Computed values

hexagonal MgTe(11$\bar{2}$0)/tetragonal Ba$_{2}$ZnN$_{2}$(110) interface by r²SCAN+rVV10 -> work of separation 0.848 J/m², shortest distance across 2.08 Å, interface dipole 2.92 eV
Pmn21 Cu2ZnSiS4(010) on P63/mmc CaIn2P2(0001) by r²SCAN+rVV10 -> work of separation 0.932 J/m², shortest distance across 2.55 Å, interface dipole -0.142 eV
LaScO$_{3}$/SrHfO$_{3}$ heterojunction grown on KTaO$_{3}$(001) by a dielectric-dependent hybrid with spin–orbit coupling -> hole barrier from the first layer into the second 0.489 eV, calculated first layer's gap 6.20 eV, calculated second layer's gap 6.31 eV
body-centered cubic Mo(100)/orthorhombic AlInN$_{2}$(010) [wurtzite (10-10)] interface by r²SCAN+rVV10 (remark: this method failed a lab check: work of separation) -> work of separation 3.15 J/m²